Within DFT (LDA), Ag2AuCl3 (space group P-3m1) (remark: doubtful) is found to have a density of states within about 0.2 eV of the Fermi level of 0.053 states/eV per atom.
Within DFT (PBEsol), ZrGeSb (space group P4/nmm) ([100], [001] shear strain component = +1.5%) is found to have a density of states within about 0.2 eV of the Fermi level of 0.344 states/eV per atom, an energy relative to the unstrained cell of 1.172 meV/atom and a shear stress of 1.259 GPa.